Simulation summary

[r2SCAN] amorphous InGaZnO4, Zn atom (bonded to 6 O; to 4 O without the defect; 2.45 Å from the defect) at interstitial H (charge +1; as a hydroxyl; nearest metals Zn at 2.5 Å, Zn at 2.5 Å, In at 2.6 Å, In at 2.8 Å and In at 3.1 Å) (remark: such values missed their lab check; a learned potential made the glass; includes a lasting rearrangement of the glass): ⁶⁷Zn quadrupole coupling C_Q (eQV_zz/h) = -20.7 MHz, η (EFG) = 0.59